HSE06-D3(BJ) on r2SCAN+rVV10 geometries run on single hydrogen atom on a perfect, unsupported hexagonal SiO₂ double layer, where it comes down on the surface finished: net spin magnetisation = 1 μB, calculated E_LUMO − E_HOMO at Γ (84 sheet atoms per periodic cell) = 6.43 eV
HSE run on H interstitial near the amorphous Al₂O₃/amorphous InGa₃Zn₂O₈ interface, 4.0 Å from interface 1 in a-InGa₃Zn₂O₈, bonded to 1 O for q = +1 and to 1 Ga + 1 Zn for q = -1 (remark: one site in one model) finished: total spin magnetization in charge state 0 = 1 μB, d(H–Ga), shortest bond of the H atom, q = 0 = 1.681 angstrom, IAO partial charge on H (charge state 0) = -0.32 e, largest Hirshfeld atomic magnetic moment, on O, in charge state 0 = 0.84 μB
HSE run on N occupying a lattice site of Si with additional H near the interface between a film of Al₂O₃ and its Si(001) substrate, 3.5 Å below the upper Al₂O₃/Si(001) interface (interface 1), in the Si (remark: one site in one model) finished: total spin magnetization in charge state +1 = 1 μB, largest Hirshfeld atomic magnetic moment, on Si, in charge state +1 = 0.53 μB
HSE run on an N dangling bond (backed by two Si) with added H near the interface of Si3N4 on Si(001), 4.1 Å into the amorphous Si3N4 from interface 2 (remark: one site in one model) finished: total spin magnetization in charge state 0 = 0.00 μB
HSE run on Zr_Cl in free-standing monolayer β-ZrNCl (remark: such sites, shapes and spins missed their lab check) finished: total magnetic moment (spin only) in charge state +2 = 1 μB
HSE run on nitrogen vacancy (V_N) in the vicinity of the Al₂O₃/GaN(0001) interface, 6.2 Å into the GaN from interface 2 (N-face (000-1) GaN against Al₂O₃), site bonded to 4 Ga (remark: one site in one model) finished: total spin magnetization in charge state +3 = 0.00 μB, d(Ga–Ga), shortest across the vacancy in the +3 charge state = 3.87 angstrom
HSE run on oxygen-vacancy–nitrogen complex near the interface of an amorphous HfO₂ film on amorphous InGa₃Zn₂O₈, distance from interface 1 into the amorphous HfO₂: 5.8 Å (remark: one site in one model) finished: total spin magnetization in charge state +1 = 0.00 μB, d(N–O), shortest bond of the N atom, q = +1 = 1.491 angstrom, IAO partial charge on N (charge state +1) = -0.56 e
HSE run on interstitial H near the interface of amorphous HfO2 on amorphous SiO2, 4.0 Å into the amorphous HfO2 from interface 2, bonded to 1 O at charge +1, bonded to 3 Hf at charge -1 (remark: one site in one model; its depth differs with its charge) finished: total spin magnetization in charge state -1 = 0.00 μB, d(H–Hf), shortest bond of the H atom, q = -1 = 1.903 angstrom, IAO partial charge on H (charge state -1) = -0.25 e
HSE run on tin substituting for indium together with added hydrogen near the amorphous Al₂O₃/amorphous In₃GaZn₂O₈ interface, distance from interface 1 into the amorphous In₃GaZn₂O₈: 2.4 Å (remark: one site in one model) finished: total spin magnetization in charge state +2 = 0.00 μB
HSE run on Ti adatom on freestanding monolayer 1T-ZrS₂ (remark: such sites, shapes and spins missed their lab check) finished: total magnetic moment (spin only) in charge state +2 = 2 μB, shortest Ti–S interatomic distance at charge +2 = 2.39 angstrom, vertical height of Ti above the outermost atomic layer of the monolayer, charge state +2 = 1.17 angstrom, q_Bader(Ti), charge state +2 = 1.47 e, total magnetic moment (spin only) in charge state +1 = 3 μB, shortest Ti–S interatomic distance at charge +1 = 2.36 angstrom
r2SCAN+rVV10 run on one H2 molecule on free-standing graphene with a six-atom hole (one ring), dissociated and chemisorbed (remark: one such state, which may not be the lowest) finished: net spin magnetisation = 0.00 μB, size of the largest atomic moment that opposes the main one (in its PAW sphere) = 0.57 μB, size of the largest atomic moment (in its PAW sphere) = 0.57 μB
HSE run on interstitial O near the interface of amorphous HfO2 on amorphous In3GaZn2O8, 2.8 Å into the amorphous HfO2 from interface 1, bonded to 3 Hf + 1 O at charge +2, bonded to 3 Hf at charge -2 (remark: one site in one model; the defect moves or rebonds away from this site) finished: total spin magnetization in charge state 0 = 0.00 μB, d(O–Hf), shortest bond of the O atom, q = 0 = 2.135 angstrom, IAO partial charge on O (charge state 0) = -0.83 e
HSE run on Pb substitutional at the S site of freestanding single-layer 2H-MoS₂ (remark: such sites, shapes and spins missed their lab check) finished: total magnetic moment (spin only) in charge state +2 = 0.0 μB, shortest Pb–S interatomic distance at charge +2 = 3.00 angstrom, q_Bader(Pb), charge state +2 = 0.92 e, total magnetic moment (spin only) in charge state +1 = 1 μB, shortest Pb–Mo interatomic distance at charge +1 = 3.15 angstrom, q_Bader(Pb), charge state +1 = 0.79 e
HSE run on Ge_Sn in free-standing puckered monolayer SnSe (remark: such sites, shapes and spins missed their lab check) finished: total magnetic moment (spin only) in charge state +2 = 0.0 μB, shortest Ge–Se interatomic distance at charge +2 = 2.35 angstrom, q_Bader(Ge), charge state +2 = 1.07 e, total magnetic moment (spin only) in charge state 0 = 0.0 μB, shortest Ge–Se interatomic distance at charge 0 = 2.50 angstrom, q_Bader(Ge), charge state 0 = 0.76 e
HSE run on nitrogen replacing a dangling-bond germanium atom back-bonded to three germanium atoms close to the Ge(001)–Al₂O₃ interface, 0.3 Å below the upper Al₂O₃/Ge(001) interface (interface 1), in the Ge (remark: one site in one model) finished: total spin magnetization in charge state -1 = 1 μB, d(N–Ge), shortest bond of the N atom, q = -1 = 1.891 angstrom, IAO partial charge on N (charge state -1) = -0.84 e, largest Hirshfeld atomic magnetic moment, on Ge, in charge state -1 = 0.06 μB
HSE run on an O vacancy near the interface of SiO2 on Si3N4, 0.4 Å into the amorphous Si3N4 from interface 2, at a site bonded to 2 Si (remark: one site in one model) finished: total spin magnetization in charge state +1 = 1 μB, d(Si–Si), shortest across the vacancy in the +1 charge state = 3.43 angstrom, largest Hirshfeld atomic magnetic moment, on Si, in charge state +1 = 0.35 μB
HSE run on threefold-coordinated Si atom (O_3≡Si•) near the interface of SiO₂ on Si(001) (model 4), distance from interface 1 into the amorphous SiO₂: 3.3 Å (remark: one site in one model) finished: total spin magnetization in charge state 0 = 1 μB, d(Si–O), shortest bond of the Si atom, q = 0 = 1.631 angstrom, IAO partial charge on Si (charge state 0) = 1.39 e, largest Hirshfeld atomic magnetic moment, on Si, in charge state 0 = 0.67 μB
HSE run on vanadium on S's site in free-standing monolayer 2H-WS₂ (remark: such sites, shapes and spins missed their lab check) finished: total magnetic moment (spin only) in charge state +1 = 2 μB, shortest V–S interatomic distance at charge +1 = 2.54 angstrom, q_Bader(V), charge state +1 = 1.04 e, shortest V–W interatomic distance at charge 0 = 2.60 angstrom, q_Bader(V), charge state 0 = 0.96 e, total magnetic moment (spin only) in charge state -1 = 2 μB
r²SCAN run on extra copper atom in amorphous SiOₓ where x = 1.75, charge state +2, averaged over the lowest-energy site in each cell (remark: the glass is a bond-switching model; charge or spin leaves the guest in some cells) finished: M_tot = 1 μB
HSE run on Cl substitutional at the Te site of freestanding single-layer 2H-WTe₂ (remark: such sites, shapes and spins missed their lab check) finished: total magnetic moment (spin only) in charge state +1 = 0.0 μB, shortest Cl–W interatomic distance at charge +1 = 2.46 angstrom, q_Bader(Cl), charge state +1 = -0.64 e, total magnetic moment (spin only) in charge state 0 = 1 μB, shortest Cl–W interatomic distance at charge 0 = 2.43 angstrom, q_Bader(Cl), charge state 0 = -0.64 e
HSE run on V_O near an interface of Hf₀.₅Zr₀.₅O₂/SiO₂/Si(001), 0.9 Å into the amorphous Hf0.5Zr0.5O2 from interface 3, the second interface of SiO2 with Hf0.5Zr0.5O2, at a site bonded to 1 Si + 2 Zr (remark: one site in one model) finished: total spin magnetization in charge state +1 = 1 μB, shortest distance between neighboring atoms across the vacancy, Si-Zr, charge state +1 = 3.46 angstrom, largest Hirshfeld atomic magnetic moment, on Si, in charge state +1 = 0.52 μB
HSE run on Bi on Te's site in free-standing monolayer 2H-MoTe2 (remark: the spin is unsure; such sites, shapes and spins missed their lab check) finished: total magnetic moment (spin only) in charge state +1 = 2 μB
HSE run on interstitial O near the interface of amorphous HfO2 on amorphous InGaZnO4, 3.9 Å into the amorphous HfO2 from interface 1, bonded to 3 Hf + 1 O at charge +2, bonded to 3 Hf at charge -2 (remark: one site in one model) finished: total spin magnetization in charge state 0 = 0.00 μB, closest-neighbor bond length of the O atom, to another O, charge state 0 = 1.443 angstrom, IAO partial charge on O (charge state 0) = -0.44 e
r²SCAN run on indium interstitial in amorphous hydrogenated silicon, 10 at.% hydrogen, charge state +1, averaged over the lowest-energy site in each cell (remark: a learned potential made the glass) finished: M_tot = 0 μB